Computed values

hexagonal TaN (P6̄m2), Pt substituting for Ta (PtTa), chemical-potential range limited by precipitation of the pure elements or by vacancies forming spontaneously, without other compounds as competing phases by PBEsol on r2SCAN geometries (remark: not checked against measurements) => solution energy of Pt under Ta-rich conditions, relative to bulk Pt 4.65 eV, solution energy of Pt under N-rich conditions, relative to bulk Pt 1.98 eV
(112̄0) face of 4H-SiC, initially bare, after uptake of 3.7 O per square nanometre, removal of one surface atom as SiO(g), 1.07 nm² surface cell by r2SCAN+rVV10 (remark: not checked against measurements; a lower structure may exist; a rebuilt layer, which a real surface needn't reach; an upper bound) => E_removal (easiest site found, any ligands from the surface) 6.57 eV
Q³ α-cristobalite SiO₂(101) surface (4.9 SiOH nm⁻²), band of the umbrella of CH3 bonded to Hf (one mode per cell) at the reacting site after the step O-H* + HfCp2Me2 → O-Hf(C5H5)2Me* + CH4, cell area 1.6 nm² by PBEsol (remark: not checked against measurements; the product may have lower forms) => IR intensity per cell from the dynamic dipole normal to the surface 0.9 km/mol
Cl-doped ZnSe (F-43m, 6.25% of Se sites substituted, 1.4×10²¹ cm⁻³), periodically repeated neutral dopants, lattice constants fixed at the undoped r2SCAN values by r2SCAN (remark: the same calculation in HSE06 missed its lab check) => spin–orbit coupling (SOC) correction to the optical mass for rigid-band filling of the pure host to the same electron density 0.0 %
GaAs, Si substituting for As adjacent to the Ga vacancy (SiAs–VGa), energetically preferred configuration in each charge state by HSE06 (remark: the pair may not be bound; a charge isn't stable at this strain) => change in defect formation energy at +2% biaxial strain in the (001) plane, most favorable orientation, charge state -3, Fermi level at the VBM -335 meV
Rh(100) with adsorbed BF₃ by RPBE//rev-vdW-DF2 (remark: the same calculation in rev-vdW-DF2 missed its lab check) => chemisorption or physisorption energy (negative if bound) 0.10 eV, formation energy E_f with respect to gaseous HF, BH₃ and H₂ -3.70 eV
As dangling bond (backed by one As, one Ga and one In) with added NH₂ near the interface of Al₂O₃ on As-terminated In₀.₅Ga₀.₅As(001), depth 1.3 Å in In₀.₅Ga₀.₅As from interface 2, between its lower As-terminated (001) face and Al₂O₃ by TASK (remark: one site in one model; a metastable level in HSE06; a lower structure may be missing; the passivant also bonds to other atoms; the defect moves or rebonds away from this site; its depth differs with its charge; the same calculation in HSE06 missed its lab check) => trap energy ET − EV for the 0/-1 transition, with respect to the In₀.₅Ga₀.₅As valence band 0.60 eV, trap energy ET − EV for the -1/-2 transition, with respect to the In₀.₅Ga₀.₅As valence band 0.46 eV
S diffusion along the bcc Mo Σ3[11̄0](112) STGB by PBEsol (remark: the same calculation in r2SCAN missed its lab check) => S interstitial(cy) migration barrier along [11̄0] 1.35 eV, S interstitial(cy) migration barrier along [111̄] 1.42 eV
HfZrO4 (Pc), Si on Hf's site next to W on Hf's site, polar orthorhombic phase, Hf and Zr in alternate (001) planes, charge 0, spin 1, about C1 symmetry, nucleus: Zr with 7 O at 2.06 to 2.26 Å, 3.35 Å from the atom with the most spin by HSE06 => Voronoi spin population of the atom 0.008 electrons, s-projected spin magnetization within the atom's PAW sphere 0.003 electrons, atomic d spin population ρd (PAW sphere) 0.006 electrons
an N dangling bond (backed by three Al) with added F near the interface of Al2O3 on Al0.25Ga0.75N(0001), 1.3 Å into the Al0.25Ga0.75N from interface 2, the N face, (000-1), of Al0.25Ga0.75N against Al2O3 by HISS (remark: one site in one model; the site was built around H, so may be tight; a lower structure may be missing; the passivant doesn't stay bonded at the defect; the defect moves or rebonds away from this site; not checked against measurements) => energy required to remove the F atom to a free neutral atom at fixed defect charge -1 2.54 eV, energy released on binding a free F atom with the Fermi level in the middle of the Al₀.₂₅Ga₀.₇₅N band gap 2.54 eV, Eb vs. free F atom (EF = Ec of Al₀.₂₅Ga₀.₇₅N, > 0 if bound) 4.70 eV
monoclinic HfO₂ (P2₁/c), Sc substituting for Hf adjacent to Si substituting for Hf (ScHf–SiHf), energetically preferred configuration in each charge state by r2SCAN (remark: not checked against measurements) => defect relaxation volume in charge state -2 at EF = E_VBM 6.6 Å³, Ω_rel for q = -2 with EF at the conduction-band minimum 4.9 Å³
gas-phase dissociative ionization e⁻ + AsMe2(NEt2) → AsMe2 + NEt2⁺ (rearranged) + 2 e⁻ by CCSD(T)//ωB97X-D3(BJ) (remark: not checked against measurements) => thermochemical reaction threshold ΔE(0 K) 7.57 eV
theta-Al₂O₃, Hf substituting for Al (HfAl), charge 0, spin 1/2, on the Al site with 6 O at a mean 1.93 Å, about Cs symmetry, nucleus: Al with 6 O at 1.84 to 2.00 Å, 4.39 Å from the atom with the most spin by r2SCAN on HSE06 geometries (remark: the isotropic part lacks core polarization) => ²⁷Al isotropic hyperfine coupling constant 35.9 MHz, ²⁷Al anisotropic hyperfine constant b (A∥ = a + 2b) 1.50 MHz
amorphous InGaZnO4 (cooled at 3 K/ps), O atom (neighbours Zn at 1.88 Å (which has 4 O), Zn at 1.93 Å (4 O), Zn at 2.11 Å (4 O), In at 2.13 Å (3 O); 2.5 Å from the defect) at an O vacancy (charge 0; the missing O was bonded to 2 In and 2 Zn; nearest metals In at 1.9 Å, In at 1.9 Å, Zn at 2.2 Å, Zn at 2.3 Å and Ga at 3.4 Å) by LAK with a full core hole on r2SCAN geometries (remark: such values missed their lab check; a learned potential made the glass) => oxygen K-edge absorption threshold shift ΔE relative to the same atom in the absence of the defect -0.22 eV, defect-induced shift of the same atom's O K-edge absorption centroid -0.05 eV
H_i in a-In-Ga-Zn-O (In:Ga:Zn = 5:1:6), mean over samples by HISS + transition-state theory with r2SCAN prefactors (remark: a learned potential made the glass; the activation energy is too high, to judge by measurements) => defect diffusivity at 100 °C in charge state +1, as log10(D in cm²/s) -16.4, defect diffusivity at 200 °C in charge state +1, as log10(D in cm²/s) -13.1
polar Pca2₁ HfO₂ containing Lu on 6.25% of cation sites together with compensating O-site vacancies on 1.56% of O sites, (111) film, +2% biaxial strain, one Hf₃₀Lu₂O₆₃ SQS by r2SCAN+rVV10 (remark: not checked against measurements) => mean static k value at fixed strain 23.6, low-frequency dielectric constant along the growth direction at constant strain 21.8, ⟨ε∞⟩ 4.66, ε11^S (static, a = long axis) 19.9, ε22(0), electronic plus ionic, at fixed strain 24.9, low-frequency dielectric constant along [001], the polar axis, at constant strain 25.9
AlN, Be substituting for Al adjacent to Zr substituting for Al (BeAl–ZrAl), charge +1, spin 1/2, about C1 symmetry, nucleus: N with 4 Al at 1.89 to 1.90 Å, 2.88 Å from the atom with the most spin by DD-PBE0 on HSE06 geometries => a_iso(¹⁴N) 3.69 MHz, dipolar hyperfine coupling T of ¹⁴N (A∥ = A_iso + 2T) 2.65 MHz, ¹⁴N nuclear quadrupole coupling constant 0.23 MHz, Voronoi spin population of the atom 0.046 electrons
GaN, Mn substituting for Ga adjacent to the Ga vacancy (MnGa–VGa), charge -3, spin 2, about Cs symmetry, nucleus: Ga with 4 N at 1.92 to 1.96 Å, 3.19 Å from the atom with the most spin, mean of 2 alike by DD-PBE0 on HSE06 geometries (remark: may be spin-contaminated; the isotropic part lacks core polarization) => A_iso(⁶⁹Ga) 9.59 MHz, Ga-69 dipolar hyperfine constant A_dip (A∥ = A_iso + 2A_dip) 0.67 MHz
cubic Si (Fd3̄m), oxygen at a substitutional silicon site at the extrinsic stacking fault on the (111) plane, q = 0 by r2SCAN (VASP) => net atomic charge of O from Bader analysis, site nearest the fault plane -1.7 e, minimum O–Si separation for the site nearest the fault plane 1.690 Å, off-center displacement of O at the site closest to the fault plane 1.01 Å, net atomic charge of O from Bader analysis, far from the fault -1.7 e, d_min(O–Si) far from the fault 1.688 Å, off-center displacement of O far from the fault 1.05 Å
Al₂O₃ on InP(001) (In-term.), O atom (bonded to 1 P at 1.70 Å and 2 Al at 1.93 to 1.94 Å; bonded to the added P; 0.9 Å into the amorphous Al2O3 from the interface) at P on In's site (charge 0; 0.4 Å into the InP from the interface) in a stack by PBEsol ΔSCF on HSE06 geometries (remark: atoms' shifts narrowly missed their lab check; one small model of the interface; this charge may be bound only by the small cell) => O 1s BE shift vs. the same atom without the defect 1.27 eV, O 1s chemical shift due to initial-state effects, relative to the same atom in the defect-free system 1.37 eV, O 1s ΔBE, final-state part (with defect minus without, same atom) -0.10 eV
cubic CoAl (Pm3̄m), relaxed [100] tensile loading at a fixed hydrostatic pressure of 4 GPa, with the pressurized crystal as the stress and strain reference by r2SCAN (remark: run without spin, though a magnetic state lies lower at the highest stress; past the first instability in r2SCAN) => minimum phonon frequency over q-points commensurate with a small supercell at a tensile strain of 27.5% (excluding acoustic modes at Γ, imaginary given as negative) -0.51 THz, minimum phonon frequency over q-points commensurate with a small supercell at a tensile strain of 30% (excluding acoustic modes at Γ, imaginary given as negative) -1.44 THz, minimum phonon frequency over q-points commensurate with a small supercell at a tensile strain of 35% (excluding acoustic modes at Γ, imaginary given as negative) -2.36 THz, minimum phonon frequency over q-points commensurate with a small supercell at a tensile strain of 55% (excluding acoustic modes at Γ, imaginary given as negative) -5.35 THz
amorphous InGaO_x (In/Ga = 1/1), O atom (neighbours Ga at 1.82 Å (which has 4 O), Ga at 1.87 Å (5 O), In at 2.19 Å (5 O); 2.65 Å from the defect) at interstitial H (charge -1; as H on metal; nearest metals In at 1.8 Å, Ga at 2.9 Å, Ga at 3.0 Å, Ga at 3.2 Å and Ga at 3.3 Å) by LAK ΔSCF on r2SCAN geometries (remark: not checked against measurements; a learned potential made the glass; usually not the lowest form at this charge; without the cell's charged background, about 0.2 eV higher per unit of positive charge) => O 1s core-level shift (CLS) from the mean O binding energy in the pristine film -0.62 eV
product-side complex on the gas-phase ligand-exchange pathway from In(CH₃)₃ + BBr₃ to In(CH₃)₂Br + BBr₂CH₃, singlet spin state by PW6B95-D3(BJ)//ωB97X-D3(BJ) (remark: not checked against measurements) => H(298 K) − ΣH(free reactants, 298 K) -176.8 kJ mol⁻¹
gas-phase dissociation SbH(NEtMe)2 → Sb(NEtMe)2 + H by CCSD(T)//ωB97X-D3(BJ) (remark: not checked against measurements) => BDE(0 K) 2.74 eV